Task: estimate the r2SCAN result for Ag2CdSiSeTe3 (space group Cm, #8) (biaxial ε∥ = -3.6%, (100) plane).
Answer: energy relative to the unstrained cell 17.16 meV/atom and mean in-plane stress, positive in tension -2.473 GPa

Task: estimate the SCAN result for ScCuSSe (space group C2/m) (remark: doubtful: it includes the strain energy of another functional's geometry).
Answer: formation energy -1.38 eV per atom

Q: What does MS1 give for NaAg3SiSe4 (space group P-43m, #215) (remark: doubtful)?
A: The mean electron effective mass is 0.48 electron masses.

Q: What does r2SCAN give for MgZnSe2 (space group R3m) (remark: without LO-TO splitting)?
A: The highest zone-center phonon frequency is 296 cm⁻¹.

Task: estimate the HSE06 result for TaPd2Ni (space group P4/mmm, #123) (biaxial ε∥ = -1.2%, (001) plane).
Answer: volume 14.1 Å³ per atom

Task: estimate the rVV10 result for Ti3Sn2S5Se5 (space group P3m1, #156).
Answer: lowest optical phonon at the zone centre (negative if imaginary) -60.53 cm⁻¹

Q: What does LDA give for Ti3O (space group R-3c, #167)?
A: The density of states within about 0.2 eV of the Fermi level is 0.543 states/eV per atom.

Q: What does rev-vdW-DF2 give for Hg3S2Se (space group C2/c, #15)?
A: The hole mass (harmonic mean over directions) is 0.671 m_e.